{"compound": "wurtzite Al0.67Sc0.33N with Be on 4.17% of the cation sites and O on 4.17% of the anion sites", "system": "stress-free, one quasi-random Al30Sc16Be2N46O2 cell, uniform polarization reversal through the layered hexagonal structure", "method": "DFT-PBEsol", "remark": "the same calculation in r2SCAN+rVV10 missed its lab check; real films switch at far lower fields", "intrinsic coercive field from the path's steepest slope (forward) [MV/cm]": 8.6, "intrinsic coercive field from the path's steepest slope (backward) [MV/cm]": 9.3}